migration of aluminum in the plane of the coincidence interface between Cu(111) and the N-terminated (111) face of TiN, periodic interface cell with 4:3 surface cells, 30° between the lattices, TiN strain -2.4% × -2.4% | RPBE (remark: the same calculation in r2SCAN missed its lab check; an idealized interface) | Em of the substitutional Al–Cu vacancy pair along [-101] 0.72 eV | Em of the substitutional Al–Cu vacancy pair along [1-21] 0.72 eV
Al diffusion along the coincidence interface of Cu(111) with Ta-terminated WC-type TaN(0001), periodic interface cell with 4:3 surface cells, 30° between the lattices, TaN strain -0.6% × -0.6% | r²SCAN (remark: this method missed its lab check; an idealized interface) | Em of the substitutional Al–Cu vacancy pair along [-101] 0.60 eV | Em of the substitutional Al–Cu vacancy pair along [1-21] 0.60 eV